Simulation summary

crystal; case; theory; remark; result
N(CH₃)₄⁺-assisted Si–O cleavage by aqueous OH⁻ in the Si(OH)₃-OSi(OH)₃ model of SiO₂; 3 further explicit waters, etchant at 1 mol/L, its parts already together, associative path; ωB97M-V/SMD//B3LYP-D4; "this method missed its lab check; the change with temperature is unreliable"; "Gibbs energy barrier at 80 °C (largest rise from the reactants or any minimum reached first) 60.1 kJ/mol; log10 of the Eyring rate per bond in s⁻¹ (80 °C, 1 mol/L of preassociated etchant) 4.0"
water-induced splitting of the Si–N linkage of Si(NHSiH₃)₂(NH₂)-NH₂ (a molecular model of silicon nitride) in aqueous media; 3 further explicit waters, in pure water, associative path; ωB97M-V/SMD//B3LYP-D4; "this method missed its lab check; the change with temperature is unreliable; ωB97M-V's Si-N barriers are far below those from measured etch rates"; "Gibbs energy barrier at 80 °C (largest rise from the reactants or any minimum reached first) 91.2 kJ/mol; log10 of the Eyring rate per bond in s⁻¹ (80 °C, in pure water) -0.6; Gibbs energy barrier at 160 °C (largest rise from the reactants or any minimum reached first) 105.0 kJ/mol; log10 of the Eyring rate per bond in s⁻¹ (160 °C, in pure water) 0.3"
NH₂O⁻-induced Si–H bond rupture in Si(SiH₃)₃-H (a molecular model of silicon) in aqueous media; 3 further explicit waters, etchant at 1 mol/L, associative path; ωB97M-V/SMD//B3LYP-D4; "this method missed its lab check; the change with temperature is unreliable"; "Gibbs energy barrier at 80 °C (largest rise from the reactants or any minimum reached first) 85.7 kJ/mol; log10 of the Eyring rate per bond in s⁻¹ (80 °C, 1 mol/L of etchant) 0.2"
Zn–O scission by OH⁻(aq) in a cluster model of In, Ga, Zn or Sn oxide such as IGZO or ITO (Zn(OH)(H₂O)₂–OIn(OH)₂(H₂O)); 3 further explicit waters, etchant at 1 mol/L, hydrolysis; ωB97M-V/SMD//B3LYP-D4; "this method missed its lab check; the change with temperature is unreliable; the metal has fewer neighbors than in many solids, so may react far more easily than its film; the metal may hold too few waters; ωB97M-V's barriers on metals are below measured ones; forms with a further bridge, which can be much lower, were left out"; "Gibbs energy barrier at 80 °C (largest rise from the reactants or any minimum reached first) 48.1 kJ/mol; log10 of the Eyring rate per bond in s⁻¹ (80 °C, 1 mol/L of etchant) 5.7"
aqueous etch step in which HF₂⁻ breaks the Si-N bond of SiF₂-NH in silicon nitride modeled as the ring cluster SiF₂NH(SiH₂NH)₂; 3 further explicit waters, etchant at 1 mol/L, associative path; ωB97M-V/SMD//B3LYP-D4; "this method missed its lab check; the change with temperature is unreliable; ωB97M-V's Si-N barriers are far below those from measured etch rates"; "Gibbs energy barrier at 80 °C (largest rise from the reactants or any minimum reached first) 70.3 kJ/mol; log10 of the Eyring rate per bond in s⁻¹ (80 °C, 1 mol/L of etchant) 2.5"
the aqueous cleavage of the Si-O bond of Si(OSiH3)(OH)2-OSiH3 (a cluster model of SiO2) by HF; 4 further explicit waters, etchant at 1 mol/L, associative path; ωB97M-V/SMD//B3LYP-D4; "this method missed its lab check; the change with temperature is unreliable"; "Gibbs energy barrier at 80 °C (largest rise from the reactants or any minimum reached first) 72.3 kJ/mol; log10 of the Eyring rate per bond in s⁻¹ (80 °C, 1 mol/L of etchant) 2.2"
oxidation of the Si–Ge bond in SiGe (modeled by the cluster SiH₂(GeH₃)-GeH₃) by H₂O₂ combined with NH₃ in aqueous solution; 3 further explicit waters, etchant at 1 mol/L, its parts already together, multistep oxidation; ωB97M-V/SMD//B3LYP-D4; "this method missed its lab check; the change with temperature is unreliable; ωB97M-V's barriers for Ge and SiGe are far above those from measured etch rates"; "Gibbs energy barrier at 80 °C (largest rise from the reactants or any minimum reached first) 101.4 kJ/mol; log10 of the Eyring rate per bond in s⁻¹ (80 °C, 1 mol/L of preassociated etchant) -2.1"
aqueous reaction Si(OH)₃-OH + HF (Si-O bond cleavage); 1 further explicit water, etchant at 1 mol/L, associative path; ωB97M-V/SMD//B3LYP-D4; "this method missed its lab check; the change with temperature is unreliable"; "Gibbs energy barrier at 80 °C (largest rise from the reactants or any minimum reached first) 87.0 kJ/mol; log10 of the Eyring rate per bond in s⁻¹ (80 °C, 1 mol/L of etchant) 0.0"
cleavage of the In–P bond by HF in water for the InCl₂(H₂O)-PH₂ cluster model of InP; 3 further explicit waters, etchant at 1 mol/L, a path on which the metal first binds the new group; ωB97M-V/SMD//B3LYP-D4; "this method missed its lab check; the change with temperature is unreliable; the metal has fewer neighbors than in many solids, so may react far more easily than its film; the metal may hold too few waters; ωB97M-V's barriers on metals are below measured ones"; "Gibbs energy barrier at 80 °C (largest rise from the reactants or any minimum reached first) 76.6 kJ/mol; log10 of the Eyring rate per bond in s⁻¹ (80 °C, 1 mol/L of etchant) 1.5"
aqueous cleavage of the Si-N bond of Si(NH2)3-NHSiH3 (a cluster model of silicon nitride) by NH2OH (by its O); 3 further explicit waters, etchant at 1 mol/L, associative path; ωB97M-V/SMD//B3LYP-D4; "this method missed its lab check; the change with temperature is unreliable; ωB97M-V's Si-N barriers are far below those from measured etch rates"; "Gibbs energy barrier at 80 °C (largest rise from the reactants or any minimum reached first) 81.4 kJ/mol; log10 of the Eyring rate per bond in s⁻¹ (80 °C, 1 mol/L of etchant) 0.8"
Si-Si bond cleavage in SiH₂(OH)-SiH₂OH (a cluster model of silicon) by OH⁻ in aqueous solution; 3 further explicit waters, etchant at 1 mol/L, associative path; ωB97M-V/SMD//B3LYP-D4; "this method missed its lab check; the change with temperature is unreliable"; "Gibbs energy barrier at 80 °C (largest rise from the reactants or any minimum reached first) 43.4 kJ/mol; log10 of the Eyring rate per bond in s⁻¹ (80 °C, 1 mol/L of etchant) 6.5"
aqueous cleavage of the Ge-O bond of Ge(OH)3-OSiH3 (a cluster model of SiGe's oxide) by NH2OH (by its O); 3 further explicit waters, etchant at 1 mol/L, associative path; ωB97M-V/SMD//B3LYP-D4; "this method missed its lab check; the change with temperature is unreliable"; "Gibbs energy barrier at 80 °C (largest rise from the reactants or any minimum reached first) 71.3 kJ/mol; log10 of the Eyring rate per bond in s⁻¹ (80 °C, 1 mol/L of etchant) 2.3"
aqueous Si-Si bond oxidation reaction Si(SiH₃)₂(OH)-SiH₃ + Br₂ (cluster model of silicon); 3 further explicit waters, etchant at 1 mol/L, one-step oxidation; ωB97M-V/SMD//B3LYP-D4; "this method missed its lab check; the change with temperature is unreliable"; "Gibbs energy barrier at 80 °C (largest rise from the reactants or any minimum reached first) 91.7 kJ/mol; log10 of the Eyring rate per bond in s⁻¹ (80 °C, 1 mol/L of etchant) -0.7"
Ge(SiH₃)₂(OH)-GeH₃/OH⁻ etch reaction (SiGe cluster model, Ge-Ge bond breaking, aqueous); 3 further explicit waters, etchant at 1 mol/L, associative path; ωB97M-V/SMD//B3LYP-D4; "this method missed its lab check; the change with temperature is unreliable; ωB97M-V's barriers for Ge and SiGe are far above those from measured etch rates"; "Gibbs energy barrier at 80 °C (largest rise from the reactants or any minimum reached first) 102.0 kJ/mol; log10 of the Eyring rate per bond in s⁻¹ (80 °C, 1 mol/L of etchant) -2.2"
the aqueous cleavage of the Si-N bond of Si(OH)3-NHSiH3 (a cluster model of silicon nitride) by acetic acid; 3 further explicit waters, etchant at 1 mol/L, associative path; ωB97M-V/SMD//B3LYP-D4; "this method missed its lab check; the change with temperature is unreliable; ωB97M-V's Si-N barriers are far below those from measured etch rates"; "Gibbs energy barrier at 80 °C (largest rise from the reactants or any minimum reached first) 63.5 kJ/mol; log10 of the Eyring rate per bond in s⁻¹ (80 °C, 1 mol/L of etchant) 3.5"
aqueous Si(SiH₃)₃–Br + F⁻ reaction (Si–Br scission, cluster model of Si after halogen etching); 3 further explicit waters, etchant at 1 mol/L, associative path; ωB97M-V/SMD//B3LYP-D4; "this method missed its lab check; the change with temperature is unreliable; rough, as its top isn't a saddle"; "Gibbs energy barrier at 80 °C (largest rise from the reactants or any minimum reached first) 60.4 kJ/mol; log10 of the Eyring rate per bond in s⁻¹ (80 °C, 1 mol/L of etchant) 3.9"